Task: estimate the r²SCAN+rVV10 result for the band of the O-H stretch of OH bonded to Si (one mode per cell) at the reacting site after the step In-O-H* + HfCl4 → In-O-HfCl3* + HCl (earlier: InMe3 binds at O-H and loses Me as CH4, then H2O replaces the grafted group's Me with OH, releasing CH4 (twice)) on α-cristobalite SiO2(101) with 4.9 single silanols per nm² (1.6 nm² cell) (remark: such values missed their lab check in r2SCAN+rVV10; the product may have lower forms).
Answer: harm. freq. 3831 cm⁻¹, band position with Morse anharmonic correction 3646 cm⁻¹ and ω_harm (D in place of H) 2790 cm⁻¹